Relaxed structures from a DFT study of these cases:
- cleavage on the (100) plane of RhSi (P213); B20 structure
- the (100) surface of RhSi (P213); B20 structure, cut between atomic planes 1.43 Å apart, with Rh and Si outermost on both sides

They can include metastable forms, forms that only their symmetry keeps from distorting, and reference structures, such as a clean host or a free molecule. Many lattices were held, and may come from another functional. Learned potentials proposed many of the starting structures, and made any amorphous part.

A slab (16 Rh and 16 Si atoms), relaxed in r2SCAN with the first 8 atoms held:
32
Lattice="4.6824 0 0 0 4.6824 0 0 0 32.7" pbc="T T F"
Si 3.081 1.602 14.728
Rh 3.967 3.967 14.704
Rh 0.715 1.626 15.615
Si 1.602 3.943 15.59
Rh 3.056 0.715 17.045
Si 3.943 3.081 17.07
Si 0.74 0.74 17.931
Rh 1.626 3.056 17.956
Rh 0.471 1.614 6.657
Si 3.931 3.02 7.801
Si 0.928 0.613 8.58
Rh 1.771 3.018 8.63
Rh 3.996 4.02 9.982
Si 3.073 1.586 10.076
Rh 0.691 1.639 10.934
Si 1.613 3.957 10.895
Rh 3.053 0.708 12.372
Si 3.942 3.075 12.398
Si 0.739 0.737 13.251
Rh 1.624 3.054 13.266
Si 3.08 1.604 19.409
Rh 3.965 3.97 19.394
Rh 0.711 1.633 20.288
Si 1.601 3.948 20.261
Rh 3.032 0.702 21.725
Si 3.954 3.066 21.765
Si 0.731 0.755 22.584
Rh 1.655 3.004 22.678
Rh 4.112 4.006 24.03
Si 3.269 1.728 24.08
Si 1.589 4.004 24.858
Rh 2.812 0.727 26.002

A slab (16 Rh and 16 Si atoms), relaxed in r2SCAN with the first 8 atoms held:
32
Lattice="4.6824 0 0 0 4.6824 0 0 0 29.8" pbc="T T F"
Rh 3.056 0.715 13.274
Si 3.943 3.081 13.299
Si 0.74 0.74 14.16
Rh 1.626 3.056 14.185
Si 3.081 1.601 15.64
Rh 3.967 3.967 15.615
Rh 0.715 1.626 16.526
Si 1.602 3.943 16.502
Si 3.098 1.693 6.427
Rh 3.873 3.962 6.376
Si 1.539 3.937 7.055
Rh 0.745 1.618 7.176
Rh 3.055 0.736 8.646
Si 3.942 3.083 8.617
Si 0.734 0.739 9.469
Rh 1.62 3.073 9.492
Rh 3.962 3.952 10.95
Si 3.08 1.606 10.967
Rh 0.72 1.625 11.837
Si 1.6 3.944 11.815
Rh 3.061 0.716 17.963
Si 3.942 3.079 17.985
Si 0.739 0.735 18.833
Rh 1.621 3.071 18.85
Si 3.076 1.602 20.331
Rh 3.961 3.951 20.308
Rh 0.714 1.605 21.154
Si 1.6 3.94 21.183
Rh 3.086 0.723 22.624
Si 3.88 3.087 22.745
Si 0.757 0.648 23.373
Rh 1.531 3.062 23.424
